{"compound": "Cs2NaErCl6", "space_group": "Fm-3m", "system": "interstitial H, in the growth that favours it most", "method": "r2SCAN+rVV10 with HSE06 band edges", "defect formation energy of the +1 charge state for EF at the valence band edge [eV]": -0.89, "defect formation energy of the 0 charge state for EF at the valence band edge [eV]": 3.17, "defect formation energy of the -1 charge state for EF at the valence band edge [eV]": 6.63}
{"compound": "CdI2-type HfS2", "system": "P incorporated on the S sublattice, at the defect's most favorable μ limit", "method": "r2SCAN+rVV10 with HSE06 band edges", "defect formation energy of the +3 charge state for EF at the valence band edge [eV]": 0.40, "defect formation energy of the +2 charge state for EF at the valence band edge [eV]": 1.48, "defect formation energy of the 0 charge state for EF at the valence band edge [eV]": 1.95, "defect formation energy of the -1 charge state for EF at the valence band edge [eV]": 2.58}
{"compound": "Ba2AlNbO6", "space_group": "Fm-3m", "system": "vacancy on the O sublattice, at the defect's most favorable μ limit", "method": "r2SCAN with HSE06 band edges", "defect formation energy of the +2 charge state for EF at the valence band edge [eV]": -4.82, "defect formation energy of the +1 charge state for EF at the valence band edge [eV]": -1.60, "defect formation energy of the 0 charge state for EF at the valence band edge [eV]": 2.29, "defect formation energy of the -1 charge state for EF at the valence band edge [eV]": 6.53}
{"compound": "Na3BP2", "space_group": "P21/c", "system": "Mg on Na's site, site 4e at 0.26 0.71 0.18, in the growth that favours it most", "method": "r2SCAN with HSE06 band edges", "remark": "further charges may be stable", "defect formation energy of the +1 charge state for EF at the valence band edge [eV]": -0.32, "defect formation energy of the -1 charge state for EF at the valence band edge [eV]": 4.40}